{"compound": "LuSe2S", "space_group": "Cmcm, No. 63", "method": "r2SCAN+rVV10", "bulk modulus [GPa]": 62}
{"compound": "Mg4HgCd3Zn4As8", "space_group": "C2/c, No. 15", "method": "r²SCAN", "bulk modulus [GPa]": 54}